Calculated properties

With r2SCAN+rVV10, we obtain for one CO2 molecule in Si4O5N2 (amorphous) (at the bottleneck of one simulation cell, within a ring of 6 Si, 1 N and 5 O, centered 1.97 Å from the nearest atom of the unperturbed glass, shortest contact C···O 2.43 Å) (remark: a learned potential made the glass; for the intact gas, which may also react with the glass) a jump length across the barrier of 5.5 Å, a maximum net displacement of a glass atom in the jump over the barrier of 0.2 Å, a ΔE‡ for that one hop from the shallower to the deeper site (coarser settings) of 1.59 eV and a migration energy E_m for that individual jump from its deeper side, computed with coarser settings of 1.62 eV.